## Ga2Ru3B2 [Cmmm], uniaxial [001] strain of +3.6%
DFT-LDA results
density of electronic states g(E) within roughly 0.2 eV on either side of the Fermi level: 0.546 states/eV per atom

## TaZnAl2 [I4/mmm]
WC results
density of electronic states g(E) within roughly 0.2 eV on either side of the Fermi level: 0.409 states/eV per atom
Fermi velocity averaged over the Fermi surface: 4.726 10⁵ m/s
Hill-averaged shear modulus GH: 92.25 GPa
VRH-averaged elastic modulus E: 226.2 GPa
elastic stiffness c11: 216.6 GPa
elastic stiffness c12: 138.1 GPa

## CoPt2NiSc4 [R-3m]
r2SCAN meta-GGA results
density of electronic states g(E) within roughly 0.2 eV on either side of the Fermi level: 0.614 states/eV per atom

## CuAu7 [Cmmm]
DFT (PBEsol) results
density of electronic states g(E) within roughly 0.2 eV on either side of the Fermi level: 0.272 states/eV per atom

## Cr3Si-type AlMo3, (111) plane strained biaxially by +2.25%, remaining dimensions unchanged
DFT (PBEsol) results
remark: doubtful: the average over energy may be far from the value at the Fermi level itself, and can even change the other way
density of electronic states g(E) within roughly 0.2 eV on either side of the Fermi level: 0.484 states/eV per atom

## PdRuGe2Si2 [R-3m]
LDA (VWN) results
density of electronic states g(E) within roughly 0.2 eV on either side of the Fermi level: 0.438 states/eV per atom

## GaAg2PtSc4 [R-3m]
r2SCAN+rVV10 results
density of electronic states g(E) within roughly 0.2 eV on either side of the Fermi level: 0.683 states/eV per atom

## Al3Fe2 [P-3m1], same cell size and shape as Fe2Ga3
TASK results
density of electronic states g(E) within roughly 0.2 eV on either side of the Fermi level: 0.322 states/eV per atom
spin polarization near EF: -40.63 %
max. atomic spin moment ms: 2.431 Bohr magnetons

## Zr5Zn2C3 [R-3m]
HSE06 hybrid DFT results
density of electronic states g(E) within roughly 0.2 eV on either side of the Fermi level: 0.365 states/eV per atom

## Pd3Mg [Pmmn]
r2SCAN meta-GGA results
density of electronic states g(E) within roughly 0.2 eV on either side of the Fermi level: 0.681 states/eV per atom

## Ti4O5 [I4/m], +3% strain along the [001] axis, no transverse cell relaxation
GFN1-xTB (tight binding) results
density of electronic states g(E) within roughly 0.2 eV on either side of the Fermi level: 2.360 states/eV per atom
strain energy Es: 5.474 meV per atom
σ (uniaxial, tension positive): 4.697 GPa

## Al6NiCo3 [Amm2]
HSE06 hybrid DFT results
density of electronic states g(E) within roughly 0.2 eV on either side of the Fermi level: 0.111 states/eV per atom
spin polarization near EF: 54.47 %
max. atomic spin moment ms: 1.407 Bohr magnetons

## CoMgK2H6 [P-3m1]
DFT-LDA results
density of electronic states g(E) within roughly 0.2 eV on either side of the Fermi level: 0.296 states/eV per atom

## CoHgS2 [R-3m]
r2SCAN meta-GGA results
density of electronic states g(E) within roughly 0.2 eV on either side of the Fermi level: 0.563 states/eV per atom
Fermi velocity averaged over the Fermi surface: 3.883 10⁵ m/s
Hill-averaged shear modulus GH: 20.67 GPa
VRH-averaged elastic modulus E: 56.35 GPa
elastic stiffness c11: 131.9 GPa
elastic stiffness c12: 57.69 GPa

## Al2Cu4Y3 [C2/m]
DFT (PBEsol) results
density of electronic states g(E) within roughly 0.2 eV on either side of the Fermi level: 0.692 states/eV per atom

## Lu3RhO [R-3c]
r2SCAN meta-GGA results
density of electronic states g(E) within roughly 0.2 eV on either side of the Fermi level: 0.844 states/eV per atom